Computed values

Tl2MgCr3F12 (thallium magnesium chromium fluoride) [R-3m, rhombohedral] | r2SCAN+U | average Tl Bader charge 0.91 e | average Mg Bader charge 1.80 e | average Cr Bader charge 1.94 e | average F Bader charge -0.79 e
Sc-Pt-Sn compound ScPt12Sn3 [P4/mmm, tetragonal] | r2SCAN | average Sc Bader charge 1.73 e | average Pt Bader charge -0.45 e | average Sn Bader charge 1.24 e
BaAg2SnSe2S2 [C2, monoclinic] | r2SCAN+rVV10 | average Ag Bader charge 0.32 e | average Ba Bader charge 1.52 e | average Sn Bader charge 1.44 e | average Se Bader charge -0.83 e | average S Bader charge -0.97 e
GaPBr [R-3m, rhombohedral] | r2SCAN+rVV10 | average Ga Bader charge 1.06 e | average P Bader charge -0.61 e | average Br Bader charge -0.45 e
Ti3Ru4Ge (titanium ruthenium germanide) [Pmmm, orthorhombic] | r2SCAN | average Ti Bader charge 1.47 e | average Ru Bader charge -1.13 e | average Ge Bader charge 0.10 e
vacancy-ordered double perovskite Cs2PdI6 | r2SCAN+rVV10 | average Cs Bader charge 0.82 e | average Pd Bader charge 0.31 e | average I Bader charge -0.33 e
Sb2O5 [Pbam] | r2SCAN | average Sb Bader charge 3.20 e | average O Bader charge -1.28 e
Mg-In-Ga compound Mg7In2Ga [P3m1, trigonal] | r2SCAN | average Mg Bader charge 1.40 e | average In Bader charge -3.21 e | average Ga Bader charge -3.42 e
Hf2ZrNiPd3As4 [Pm, monoclinic] | r2SCAN | average Hf Bader charge 1.74 e | average Zr Bader charge 1.66 e | average Ni Bader charge -0.13 e | average Pd Bader charge -0.52 e | average As Bader charge -0.86 e
Sc-Cu-Au compound Sc2CuAu [Fm-3m, cubic] | r2SCAN | average Sc Bader charge 1.59 e | average Cu Bader charge -1.11 e | average Au Bader charge -2.08 e
Ca2CrF8 (calcium chromium fluoride) [P-1, triclinic] | r2SCAN+U | average Ca Bader charge 1.71 e | average Cr Bader charge 2.35 e | average F Bader charge -0.72 e
copper(II) tetrachloroaluminate [P21/c, monoclinic] | r2SCAN+U+rVV10 | average Cu Bader charge 1.03 e | average Al Bader charge 2.45 e | average Cl Bader charge -0.74 e
Sr4Bi2N (strontium bismuth nitride) [Cmmm, orthorhombic] | r2SCAN+rVV10 | average Sr Bader charge 1.34 e | average Bi Bader charge -1.71 e | average N Bader charge -1.95 e
VRu2Ir [Amm2] | r2SCAN | average V Bader charge 1.24 e | average Ru Bader charge -0.25 e | average Ir Bader charge -0.74 e
LuCoO2 (lutetium cobalt oxide) [R-3m, rhombohedral] | r2SCAN+U | average Lu Bader charge 2.20 e | average Co Bader charge 0.61 e | average O Bader charge -1.41 e
Y6SbAs3P2 [C2/m] | r2SCAN | average Y Bader charge 1.82 e | average Sb Bader charge -1.67 e | average As Bader charge -1.82 e | average P Bader charge -1.90 e